Calculated properties

| compound | space group | functional | atomic volume [Å³/atom] |
|---|---|---|---|
| Sn2ZrSiO6 | R3 | rVV10 | 16 |